First-principles data

Formula, Space group, Method, Heat of formation [eV atom⁻¹]
TaW4Si9P, I4mm, r2SCAN, -0.33